Simulation summary

* decomposition of adsorbed SiH2N(C(CH3)(NCH3))(CH3) to adsorbed N,N'-dimethylacetamidinate and adsorbed SiH2 over the Ru/Si-terminated (110) surface of RuSi in the CsCl structure, Me-amd: N,N'-dimethylacetamidinate: rev-vdW-DF2 N–Si distance in the transition state, breaking bond 2.67 Å, magnitude of the TS imaginary frequency with the slab atoms held fixed 98 cm⁻¹, net charge on the adsorbate at the saddle point (Bader partitioning) -0.30 e, ZPE correction to the forward barrier -0.05 eV
* the reaction SiCl2N(C(CH3)(NCH3))(CH3)* → Me-amd* + SiCl2* on Si-terminated MnP-type RhSi(011) (axes b < a < c), Me-amd: N,N'-dimethylacetamidinate: rev-vdW-DF2 N–Si distance in the transition state, breaking bond 2.20 Å, magnitude of the TS imaginary frequency with the slab atoms held fixed 117 cm⁻¹, net charge on the adsorbate at the saddle point (Bader partitioning) -0.38 e, ZPE correction to the forward barrier -0.03 eV